formula; space group; theory; remark; result
Al3BN2P2; P-4m2; MACE-MPA-0 (machine-learned potential); without LO-TO splitting; highest zone-center phonon 621 cm-1
Si6TaZr2; C222; vdW-DF2; -; formation energy -0.1 eV/atom